At the MACE-MPA-0 (machine-learned potential) level, AlTi₄C₂O (P6̄m2, hexagonal) shows a formation energy of -1.27 eV per atom.

At the r²SCAN+D4 level, Ga₂CuSiO₆ (P6̄m2, hexagonal) shows a density of states within about 0.2 eV of the Fermi level of 0.166 states/eV per atom.

At the hybrid DFT (HSE06) level, CuNCO (Cm, monoclinic) (+1.2% axial strain in the [010] direction) shows a mean electron effective mass of 1.30 electron masses.

According to DFT (r2SCAN), AlCuSeS (P4̄, tetragonal) has a formation energy of -0.86 eV per atom.